Simulation summary

At the transition-state theory on ωB97M-V//r²SCAN+rVV10 level, the reaction OH* + triazole → C2H2N3* + H2O (triazole = 1,2,4-triazole) on a-SiO₂ slab with 4.1 surface OH per nm² (1.45 nm² cell, gas at 10 Pa) (remark: r2SCAN+rVV10 missed its lab check on sticking probabilities; one patch of a glass that a learned potential made; the slab has a lower form) shows a base-10 logarithm of the per-site net rate in s⁻¹ at 150 °C, assuming no competing reactions of -5.9, a base-10 logarithm of the per-site net rate in s⁻¹ at 250 °C, assuming no competing reactions of -4.3, a base-10 logarithm of the per-site net rate in s⁻¹ at 350 °C, assuming no competing reactions of -3.8 and a base-10 logarithm of the per-site net rate in s⁻¹ at 450 °C, assuming no competing reactions of -3.5.
According to r2SCAN meta-GGA, a Ta atom (bonded to 4 N at 2.12 to 2.25 Å and 1 O at 2.28 Å; in the electrode's outer plane) in a stack of TaN(001)/monoclinic HfO₂(001)/TaN(001) (remark: one small model of the interface; the stack has a lower, rebuilt form) has a ground-state Bader charge of Ta of 1.61 e.
At the transition-state theory on rev-vdW-DF2//r²SCAN+rVV10 level, the reaction AlCl3 → AlCl2* + Cl* at a full inhibitor layer of butanethiol (bound by BuSH → C4H9* + S* + ½ H2; 2.7 per nm²) on bare W(110) surface (1.48 nm² cell, gas at 10 Pa) (remark: not checked against measurements; an unconfirmed saddle; the inhibitors move aside, over an unknown barrier; with estimated vibrations) shows a kB T² d ln k/dT for the reaction from the adsorbed state at 250 °C of 0.35 eV, a lg(k/s⁻¹) for the reaction starting from the adsorbed state, 250 °C of 9.8, a decadic logarithm of the reverse reaction rate constant, k in s⁻¹, at 250 °C of 9.3 and a log₁₀ of the forward reaction rate per surface site (s⁻¹) at 250 °C, back reaction ignored of 4.3.
According to r2SCAN meta-GGA, an O atom (bonded to 1 Ga and 3 Zn; 3.66 Å from the defect) at an O vacancy holding two H (charge 0; as two H on metals; the missing O was bonded to 1 Ga and 2 Zn; nearest metals Zn at 1.7 Å, Ga at 2.2 Å, Zn at 2.6 Å, Zn at 3.3 Å and Ga at 3.7 Å) in amorphous InGaZnO4 of low density (5.53 g/cm³) (remark: such values missed their lab check; a learned potential made the glass; includes a lasting rearrangement of the glass) has a C_Q(¹⁷O) of 2.17 MHz and a η (EFG) of 0.49.